Ta3WMo2 (space group P4/mmm), (101) surface, 12.1 Å film by r2SCAN → average DOS within approximately ±0.2 eV of the Fermi level 0.854 states/eV per atom
orthorhombic PuOsB<sub>4</sub> (plutonium osmium boride) (space group Cmmm), neutral vacancy on the Pu sublattice, 24-atom cell, from the pure elements by r2SCAN (remark: not the ground state; doubtful: it includes the strain energy of another functional's geometry) → formation enthalpy 4.63 eV
La2SnI2 (space group P-3m1), sheet, 3 layers by LDA → E<sub>vac</sub> − E<sub>VBM</sub> 4.74 eV
tetragonal LaAu<sub>2</sub>In<sub>2</sub> intermetallic (space group I4/mmm), (100) face, 4.4 Å film by SOGGA → electron work function 4.18 eV
cubic lithium oxide (space group Fm-3m), H substitutional on O, 1 in 16 by r2SCAN → total spin magnetic moment of the cell 1 Bohr magnetons, maximum atom-resolved spin moment 0.027 Bohr magnetons
rhombohedral CoPt<sub>2</sub>Al<sub>4</sub> intermetallic (space group R-3m), neutral vacancy on the Pt sublattice, 28-atom cell by r2SCAN → average outward relaxation of the first-neighbor shell around the defect -0.036 angstrom, greatest distance moved by any host atom 0.217 angstrom
orthorhombic V<sub>3</sub>Mo intermetallic (space group Cmcm), (110) face, 4.9 Å film by HSE06 (remark: doubtful: it includes the strain energy of another functional's geometry) → specific surface energy 2.88 J/m^2
tetragonal VPd<sub>2</sub>Ag intermetallic (space group P4/mmm), Cu substitutional on Pd, 1 in 16 by MS-B86bl (remark: doubtful: it includes the strain energy of another functional's geometry) → energy of substitution 0.58 eV